Computed values

LC-ωPBE-D3(BJ)/SMD//B3LYP-D4 gives the aqueous cleavage of the Zr-O bond of Zr(OH)3-OZr(OH)3 (a cluster model of ZrO2) by HO2⁻ (keeping its O-O bond) (3 further explicit waters, etchant at 1 mol/L, a path on which the metal first binds the new group) (remark: this method missed its lab check; the metal has fewer neighbors than in many solids, so may react far more easily than its film; the metal may hold too few waters; ωB97M-V's barriers on metals are below measured ones; forms with a further bridge, which can be much lower, were left out) an activation free energy at 25 °C (largest rise from the reactants or any earlier minimum) of 52.3 kJ mol⁻¹ and a log10(k_Eyring/s⁻¹) per bond at 25 °C with 1 mol/L etchant of 3.6.

r2SCAN-D4/SMD//B3LYP-D4 gives the breaking of the silicon–silicon bond in SiH(GeH₃)(SiH₃)-SiH₃ (a molecular model of SiGe) by the HF₂⁻ ion in water (with 3 extra explicit water molecules and 1 M etchant, via a direct route with no adduct, other than the lowest route identified) (remark: this method missed its lab check) an activation free energy at 25 °C (largest rise from the reactants or any earlier minimum) of 132.4 kJ mol⁻¹.

ωB97M-V/SMD//B3LYP-D4 predicts that the aqueous cleavage of the Si-C bond of Si(OH)3-CH2Cl (a cluster model of a low-k film, as made or after a plasma) by F⁻ (3 extra explicit H2O, [etchant] = 1 M, associative pathway) (remark: this method missed its lab check) has an activation free energy at 25 °C (largest rise from the reactants or any earlier minimum) of 124.6 kJ mol⁻¹, a log10(k_Eyring/s⁻¹) per bond at 25 °C with 1 mol/L etchant of -9.0 and a per-bond log_10(k_TST/L mol⁻¹ s⁻¹) at 25 °C in the dilute limit of -9.0.

LC-ωPBE-D3(BJ)/SMD//B3LYP-D4 predicts that the reaction of HCl with YF₂(H₂O)–OY(OH)₂(H₂O) (model compound for Y₂O₃) that cleaves the Y–O linkage in aqueous solution (pathway with the new ligand coordinating to the metal first, 3 additional explicit waters, preformed etchant complex at 1 mol/L) (remark: this method missed its lab check; rough, as its top isn't a saddle; the metal has fewer neighbors than in many solids, so may react far more easily than its film; the metal may hold too few waters; ωB97M-V's barriers on metals are below measured ones; forms with a further bridge, which can be much lower, were left out) has an activation free energy at 25 °C (largest rise from the reactants or any earlier minimum) of 42.2 kJ mol⁻¹ and a log10(k_Eyring/s⁻¹) per bond at 25 °C with 1 mol/L pre-associated etchant of 5.4.

PBE0-D3(BJ)/SMD//B3LYP-D4 gives the Si–Cl cleavage reaction of SiH₃-Cl with OH⁻ in water (reactants plus 3 explicit H2O, etchant conc. 1 M, direct non-adduct route) (remark: this method missed its lab check; rough, as its top isn't a saddle) an activation free energy at 25 °C (largest rise from the reactants or any earlier minimum) of 32.6 kJ mol⁻¹ and a log10(k_Eyring/s⁻¹) per bond at 25 °C with 1 mol/L etchant of 7.1.

r2SCAN-D4/SMD//B3LYP-D4 gives the wet-etch step in which aqueous NH₃ breaks the Si-H bond of Si(OSiH₃)₃-H (cluster model for native oxide on silicon) (plus 3 explicit H2O, etchant conc. 1 M, proceeding associatively on a path other than the lowest found) (remark: this method missed its lab check) an activation free energy at 25 °C (largest rise from the reactants or any earlier minimum) of 113.7 kJ mol⁻¹.

LC-ωPBE-D3(BJ)/SMD//B3LYP-D4 gives the reaction in which OH⁻ cleaves the Ge–F bond of [GeF₄-F]⁻ dissolved in water (3 extra explicit H2O, [etchant] = 1 M, associative pathway) (remark: this method missed its lab check; continuum solvation is poor at so high a charge) an activation free energy at 25 °C (largest rise from the reactants or any earlier minimum) of 59.4 kJ mol⁻¹ and a log10(k_Eyring/s⁻¹) per bond at 25 °C with 1 mol/L etchant of 2.4.

ωB97M-V/C-PCM//B3LYP-D4 predicts that NH₃-assisted hydrolysis of the Si–O bond in the SiO₂ cluster model Si(OH)₂F-OSi(OH)₃ in aqueous solution (3 extra explicit H2O, [etchant] = 1 M, associative pathway) (remark: this method missed its lab check) has an activation free energy at 25 °C (largest rise from the reactants or any earlier minimum) of 46.6 kJ mol⁻¹ and a log10(k_Eyring/s⁻¹) per bond at 25 °C with 1 mol/L etchant of 4.6.

ωB97M-V/SMD//B3LYP-D4 gives the aqueous cleavage of the W-O bond of WO2(OH)-OWO2OH (a cluster model of WO3) by HCl (3 further explicit waters, etchant at 1 mol/L, its parts already together, a path on which the metal first binds the new group) (remark: this method missed its lab check; rough, as its top isn't a saddle; the metal has fewer neighbors than in many solids, so may react far more easily than its film; the metal may hold too few waters; ωB97M-V's barriers on metals are below measured ones; forms with a further bridge, which can be much lower, were left out) an activation free energy at 25 °C (largest rise from the reactants or any earlier minimum) of 56.7 kJ mol⁻¹ and a log10(k_Eyring/s⁻¹) per bond at 25 °C with 1 mol/L pre-associated etchant of 2.9.

r2SCAN-D4/SMD//B3LYP-D4 predicts that the aqueous oxidation of the Si-H bond of Si(OSiH3)(SiH3)2-H (a cluster model of silicon's native oxide) by H2O2 (3 further explicit waters, etchant at 1 mol/L, multistep oxidation) (remark: this method missed its lab check) has an activation free energy at 25 °C (largest rise from the reactants or any earlier minimum) of 75.2 kJ mol⁻¹ and a log10(k_Eyring/s⁻¹) per bond at 25 °C with 1 mol/L etchant of -0.4.

ωB97M-V/C-PCM//B3LYP-D4 gives the aqueous-phase reaction of F⁻/NH₄⁺ with the low-k OSG model cluster Si(CH₃)₃–OSiH₃ that breaks the Si–O bond (1 M pre-complexed etchant, +3 explicit H2O, associative route) (remark: this method missed its lab check) an activation free energy at 25 °C (largest rise from the reactants or any earlier minimum) of 83.1 kJ mol⁻¹ and a log10(k_Eyring/s⁻¹) per bond at 25 °C with 1 mol/L pre-associated etchant of -1.8.

r2SCAN-D4/SMD//B3LYP-D4 predicts that the reaction of HCl with Si(OH)₂F–OSiH₃ (model compound for SiO₂) that cleaves the Si–O linkage in aqueous solution (3 additional explicit water molecules, 1 M preassociated etchant, alternative associative pathway, not the lowest path found) (remark: this method missed its lab check) has an activation free energy at 25 °C (largest rise from the reactants or any earlier minimum) of 94.6 kJ mol⁻¹.

PBE0-D3(BJ)/SMD//B3LYP-D4 predicts that the aqueous cleavage of the Si-O bond of Si(OH)2-O in the ring Si(OH)2O(Si(OH)2O)2 (a cluster model of strained SiO2) by HF2⁻ (3 further explicit waters, etchant at 1 mol/L, an alternative to the lowest path found, associative path) (remark: this method missed its lab check; a structure keeps a stray imaginary mode) has an activation free energy at 25 °C (largest rise from the reactants or any earlier minimum) of 57.2 kJ mol⁻¹.

LC-ωPBE-D3(BJ)/SMD//B3LYP-D4 predicts that the cleavage of the Si–O bond in the Zr silicate model cluster Si(OH)₃-OZr(OH)₃ by aqueous HF₂⁻ (3 extra explicit H2O, [etchant] = 1 M, associative pathway) (remark: this method missed its lab check; the metal has fewer neighbors than in many solids, so may react far more easily than its film; the metal may hold too few waters; forms with a further bridge, which can be much lower, were left out) has an activation free energy at 25 °C (largest rise from the reactants or any earlier minimum) of 50.6 kJ mol⁻¹ and a log10(k_Eyring/s⁻¹) per bond at 25 °C with 1 mol/L etchant of 3.9.

ωB97M-V/SMD//B3LYP-D4 predicts that the solution-phase oxidation by HO₂⁻ of the Si–Sn linkage in SiF₃–SnH₃ (a cluster mimicking SiGeSn, with water as solvent) (alternative path (not the lowest found) via multi-step oxidation, 3 extra explicit waters, 1 M etchant) (remark: this method missed its lab check; rough, as a constrained structure stands in for a saddle) has an activation free energy at 25 °C (largest rise from the reactants or any earlier minimum) of 45.4 kJ mol⁻¹.

ωB97M-V/SMD//B3LYP-D4 predicts that the aqueous cleavage of the Si-C bond of Si(OH)3-CH2Cl (a cluster model of a low-k film, as made or after a plasma) by water (associative mechanism in pure water, 3 extra explicit H2O, alternative to the lowest-energy path found) (remark: this method missed its lab check) has an activation free energy at 25 °C (largest rise from the reactants or any earlier minimum) of 173.0 kJ mol⁻¹.